Task: estimate the HSE06 on r2SCAN geometries result for an O atom (bonded to 2 Ga and 1 Zn at 1.83 to 1.92 Å) in low-density non-crystalline InGaZnO4 (mass density 5.53 g/cm³) (sample 2, generated by quenching, no defect introduced) (remark: such values missed their lab check; a learned potential made the glass).
Answer: ¹⁷O quadrupole coupling constant (C_Q) 6.15 MHz